With r²SCAN+rVV10, we obtain for the Mo monomer on Cu(111) with a quarter of the first-layer atoms replaced by In (remark: functionals disagree on its spin; the added element's arrangement is assumed) a minimum adatom–Cu distance in the ground-state adsorption geometry of 2.59 angstrom, a vertical distance above the outermost atom of the clean surface, at the minimum-energy site of 1.28 angstrom, a Bader charge at the most stable site of 0.34 e and a magnitude of the adatom's Hirshfeld magnetic moment (spin only) at the lowest-energy site of 3.69 μ_B.